At the HSE06 level, Pt2AuGa2(100) in No. 127 (3.7 Å thick) shows a DOS near EF (about ±0.2 eV) of 0.360 states/eV per atom.
According to BEEF-vdW, Ti4Nb4Zn(100) in No. 139 (14.0 Å thick) has a DOS near EF (about ±0.2 eV) of 1.324 states/eV per atom.
According to r2SCAN+D3(BJ)-ATM, Mg4ZnSn3(110) in No. 123 (6.8 Å thick) has a DOS near EF (about ±0.2 eV) of 0.393 states/eV per atom.
At the HSE06 level, a (001)-oriented slab of ZrTi3Nb3 (approximately 15 Å thick, indexed in the ordered unit cell, with Hf on the outermost Zr sites) shows a DOS near EF (about ±0.2 eV) of 1.038 states/eV per atom.
According to r2SCAN, the (001) surface of V3W3Mo in P-1 (12.1 Å film) has a DOS near EF (about ±0.2 eV) of 0.758 states/eV per atom.
According to r2SCAN+SOC, TiTaNbIr(110) in No. 216 (8.9 Å thick) has a DOS near EF (about ±0.2 eV) of 0.926 states/eV per atom.
At the r2SCAN level, Ca2LaN2(11-20) in No. 166 (7.4 Å thick) shows a DOS near EF (about ±0.2 eV) of 0.180 states/eV per atom.
According to PBEsol, the (10-10) surface of Hf2V3Fe in P63/mmc (4.4 Å film) has a DOS near EF (about ±0.2 eV) of 1.434 states/eV per atom.
At the r2SCAN level, Ti2WCu4Al(100) in No. 11 (11.6 Å thick) shows a DOS near EF (about ±0.2 eV) of 0.823 states/eV per atom.
At the HISS+SOC level, HgSnBi2(110) in No. 225 (8.1 Å thick) (remark: doubtful) shows a DOS near EF (about ±0.2 eV) of 0.499 states/eV per atom.
According to r2SCAN, the (10-10) surface of V3Mo3Sb2 in R32 (6.1 Å film) has a DOS near EF (about ±0.2 eV) of 0.793 states/eV per atom.
At the WC level, TiNi4(110) in No. 87 (11.9 Å thick) shows a DOS near EF (about ±0.2 eV) of 1.195 states/eV per atom.
At the r2SCAN level, the (10-10) surface of La2Rh3Zn in P63/mmc (4.8 Å film) shows a DOS near EF (about ±0.2 eV) of 0.968 states/eV per atom.
At the PBEsol level, YAlC(110) in No. 63 (6.5 Å thick) shows a DOS near EF (about ±0.2 eV) of 0.400 states/eV per atom.
According to r2SCAN, the (100) surface of Zr2In in C2/m (11.5 Å film) has a DOS near EF (about ±0.2 eV) of 0.828 states/eV per atom.
At the HSE06 level, the (001) surface of VO in P4/nmm (13.4 Å film) shows a DOS near EF (about ±0.2 eV) of 0.145 states/eV per atom, a spin polarization near EF of 80.90 % and a highest spin magnetic moment among all atomic sites of 1.873 μ_B.
At the r2SCAN level, MnCo5Ga6(001) in No. 71 (12.0 Å thick) shows a DOS near EF (about ±0.2 eV) of 0.389 states/eV per atom, a spin polarization near EF of 0.42 % and a highest spin magnetic moment among all atomic sites of 3.517 μ_B.
At the SG4 level, a (110)-oriented slab of Y3Pt2Ni (parent-cubic {110} orientation, thickness of about 12 Å, with replacement of the outermost platinum by cobalt) shows a DOS near EF (about ±0.2 eV) of 0.785 states/eV per atom.
At the PBEsol level, IrRhZnAl(110) in No. 216 (6.3 Å thick) (remark: doubtful) shows a DOS near EF (about ±0.2 eV) of 0.590 states/eV per atom.
At the r2SCAN level, a (10-10) film of Zr2CoGa3 (about 9 Å thick (on the ordered crystal's own axes)) shows a DOS near EF (about ±0.2 eV) of 0.840 states/eV per atom.
According to PBEsol, LaPdGeP in P4/nmm has a DOS near EF (about ±0.2 eV) of 0.513 states/eV per atom, an isotropic shear modulus μ (Hill approximation) of 37.63 GPa, a modulus of elasticity (Hill average) of 99.00 GPa, an elastic constant C11 of 131.2 GPa, an elastic constant C12 of 79.13 GPa and an elastic constant C13 of 55.83 GPa.
According to PBEsol, corundum-type V2O3(10-11) in No. 167 (6.0 Å thick) has a DOS near EF (about ±0.2 eV) of 0.607 states/eV per atom, a spin polarization near EF of 64.49 % and a highest spin magnetic moment among all atomic sites of 1.638 μ_B.
At the PBEsol level, V3Ru(110) in No. 225 (8.4 Å thick) shows a DOS near EF (about ±0.2 eV) of 1.081 states/eV per atom.
According to rev-vdW-DF2, YCoRuGe2(100) in No. 119 (8.1 Å thick) has a DOS near EF (about ±0.2 eV) of 0.775 states/eV per atom.
According to r2SCAN, TaVRuAl in No. 216 has a DOS near EF (about ±0.2 eV) of 0.068 states/eV per atom, a spin polarization near EF of -53.67 % and a highest spin magnetic moment among all atomic sites of 2.321 μ_B.
At the LDA level, the (110) surface of Mg3AuAg2 in P4/mmm (9.3 Å film) (remark: doubtful) shows a DOS near EF (about ±0.2 eV) of 0.305 states/eV per atom.
At the SOGGA level, Sc6Ga2N(111) in No. 225 (20.1 Å thick) shows a DOS near EF (about ±0.2 eV) of 0.971 states/eV per atom.
At the optPBE-vdW level, AgCuAl3(11-20) in No. 164 (8.4 Å thick) shows a DOS near EF (about ±0.2 eV) of 0.349 states/eV per atom.
At the r2SCAN level, Ag3Cu4(11-20) in No. 166 (6.8 Å thick) (remark: doubtful: the k-mesh, or the interpolation on it, may be too coarse) shows a DOS near EF (about ±0.2 eV) of 0.327 states/eV per atom.
At the PBEsol level, TbIr2B2(010) in No. 70 (9.2 Å thick) shows a DOS near EF (about ±0.2 eV) of 1.786 states/eV per atom, a spin polarization near EF of -75.24 % and a highest spin magnetic moment among all atomic sites of 5.816 μ_B.
At the r2SCAN level, Ba3Au4(100) in No. 71 (10.9 Å thick) shows a DOS near EF (about ±0.2 eV) of 0.625 states/eV per atom.
According to LDA, Ag2Cu7(110) in No. 71 (6.3 Å thick) (remark: doubtful) has a DOS near EF (about ±0.2 eV) of 0.308 states/eV per atom.